Simulation summary

Calculations on ZrHf2S2Se4 [P-3m1] with optB88-vdW yield a calculated band-gap energy of 0.3 eV.
Calculations on tetragonal BaMnAs [#129] with LDA yield a mean density of states in a window of roughly ±0.2 eV centred on E_F of 0.731 states/eV per atom, a DOS spin polarization near E_F of -34.98 % and a largest local magnetic moment (spin contribution) of 1.904 μ_B.